Simulation summary

At the PBEsol level, monoclinic Co2In3Ni (C2/m) shows an average In-site bond length (first coordination sphere) of 2.839 Å.

At the r²SCAN level, Cd3In3Bi3SeS2 (Cm) shows an average In-site bond length (first coordination sphere) of 2.709 Å.

At the r²SCAN level, monoclinic In2O3 (C2/m) shows an average In-site bond length (first coordination sphere) of 2.160 Å.

At the HSE06 level, In4N2S2Se (C2/m) shows an average In-site bond length (first coordination sphere) of 2.177 Å.